Simulation summary

Ca3Pd8Zn (No. 160)
functional: DFT-r2SCAN
unscreened plasma energy of free electrons: 3.57 eV
least unscreened plasma energy over polarisations: 3.33 eV
lowest plasmon: 9.02 eV
plasmonic quality −ε1/ε2 at 633 nm: 0.43
sunlight absorbed by an opaque piece: 37 %
daylight through a 10 nm film: 30 %

Cs2HgOH (No. 11)
functional: r²SCAN+rVV10
unscreened plasma energy of free electrons: 2.53 eV
least unscreened plasma energy over polarisations: 0.94 eV
lowest plasmon: 2.32 eV
interband onset: 0.33 eV
width of clear window above plasmon: 1.37 eV
sunlight absorbed by an opaque piece: 64 %